According to LC-ωPBE-D3(BJ)/SMD//B3LYP-D4, H3O⁺-mediated Ti–O bond hydrolysis in Ti(OH)2F–OTi(OH)3 (TiO2 cluster model) in aqueous solution (hydrolysis in 1 M etchant with 3 extra explicit solvent waters) (remark: this method missed its lab check; the change with temperature is unreliable; the metal has fewer neighbors than in many solids, so may react far more easily than its film; the metal may hold too few waters; ωB97M-V's barriers on metals are below measured ones; forms with a further bridge, which can be much lower, were left out) has a log10 of the Eyring rate per bond in s⁻¹ (80 °C, 1 mol/L of etchant) of 5.8 and a log10 of the Eyring rate per bond in s⁻¹ (160 °C, 1 mol/L of etchant) of 5.0.
At the HSE06 on r²SCAN geometries level, an O atom (bonded to 2 In and 1 Ga; 3.27 Å from the defect) at an O vacancy (charge 0; the missing O was bonded to 1 In, 1 Ga and 2 Zn; nearest metals Ga at 1.5 Å, Zn at 1.7 Å, In at 2.3 Å, Zn at 2.6 Å and Zn at 3.3 Å) in amorphous form of InGaZnO4 (remark: such values missed their lab check; a learned potential made the glass) shows a quadrupole coupling C_Q of ¹⁷O of 4.69 MHz.
According to r²SCAN+rVV10, Sb(OEt)3 adsorbed on α-cristobalite SiO2(101) with 4.9 single silanols per nm² (0.61 intact molecules per nm²) has a shortest hydrogen bond (O-H···O, from the surface's H to the acceptor) of 1.67 Å, a largest change in Sb-O bond length on adsorption of 0.043 Å and a largest change in C-O bond length on adsorption of 0.017 Å.
According to RPBE//rev-vdW-DF2, the reaction HCOOH* → HCOO* + H* on Mo(321) has an activation barrier from the adsorbed reactant of 1.07 eV and an energy of the transition state relative to the gas-phase reactant of 0.00 eV.
At the ωB97M-V/SMD//B3LYP-D4 level, the second intermediate in the aqueous cleavage of the Ge-O bond of GeH(GeH3)2-OH (a cluster model of germanium) by HF2⁻ (3 further explicit waters, etchant at 1 mol/L, associative path; at this point: adduct) shows a Ge-O Wiberg bond order (bond to the leaving group) of 0.19, an intrinsic atomic orbital charge on the central Ge of 0.61 e, an intrinsic atomic orbital charge on the leaving O of -0.79 e and a Ge-F Wiberg bond order (new bond) of 0.48.
At the RPBE//rev-vdW-DF2 level, AlH(CH3)2F adsorbed on Al-terminated Al3Ta(110) (remark: the same calculation in rev-vdW-DF2 missed its lab check) shows a formation energy (against Al(s), CH4(g), HF(g) and H2(g)) of -1.05 eV.
According to PW6B95-D3(BJ)//ωB97X-D3(BJ), the reactant complex of the gas-phase abstraction ZrF4 + SiH3 → ZrF3 + SiH3F (doublet) (remark: not checked against measurements) has an enthalpy at 298 K relative to the separated reactants of -17.0 kJ/mol.
According to rev-vdW-DF2//r²SCAN+rVV10, the reaction OH* + CF3COOH → O2CCF3* + H2O (surface group's replacement) on hydroxylated wurtzite ZnO(0001), with 5.6 bridging OH per nm² (1.08 nm² cell) (remark: not checked against measurements; the polar slab has an unscreened field) has a reaction energy (from the separated reactants to the separated products, at the best site found) of -1.23 eV.
At the HSE06 hybrid DFT level, a Si atom (bonded to 4 O at 1.59 to 1.63 Å; 4.7 Å into the amorphous SiO2 from the interface at the Si face (0001) of 4H-SiC) in a stack of SiO2/4H-SiC stack with (0001) and (000-1) interfaces (model 4) (remark: one small model of the interface) shows an intrinsic-atomic-orbital (IAO) charge of Si (ground state) of 1.85 e.
According to RPBE-D3//r²SCAN+rVV10, CH4 adsorbed on bare InP(110) (coverage 0.68 per nm², intact) (remark: the same calculation in r2SCAN+rVV10 missed its lab check) has an adsorption energy (negative if bound) of -0.15 eV.
At the ωB97M-V//ωB97X-D3(BJ) level, the ligand-exchange channel of the gas-phase ZrCl4 + SiH3N(CH3)2 reaction leading to Zr(N(CH3)2)Cl3 + SiH3Cl (remark: not checked against measurements) shows a reaction enthalpy at 298 K of 17.2 kJ/mol, a Gibbs energy of reaction at 100 °C and 1 bar of 16.0 kJ/mol, a Gibbs energy of reaction at 200 °C and 1 bar of 16.1 kJ/mol, a Gibbs energy of reaction at 300 °C and 1 bar of 16.2 kJ/mol and a Gibbs energy of reaction at 400 °C and 1 bar of 16.4 kJ/mol.
According to transition-state theory on ωB97M-V//r²SCAN+rVV10 with a CCSD(T) cluster correction, the etch step (*Si)2(*SiH)SiH + H2(g) → (*Si)2SiH2 + *SiH2 (H2 breaking the Si-Si dimer bond) on dimer-reconstructed Si(100)-(2×1) surface with each dimer atom capped by one H (cell area 1.18 nm²) (remark: r2SCAN+rVV10 missed its lab check on barriers) has a log10 of the rate of crossing the barrier in s⁻¹ (from the gas at 1 Torr, per free site, 25 °C) of -41.8, a log10 of the rate of crossing the barrier in s⁻¹ (from the gas at 1 Torr, per free site, 250 °C) of -21.8 and a log10 of the rate of crossing the barrier in s⁻¹ (from the gas at 1 Torr, per free site, 600 °C) of -11.2.